{"compound": "Au1 Cu1 K2 S2", "space_group": "C2/m", "method": "PBEsol", "static k value": 11}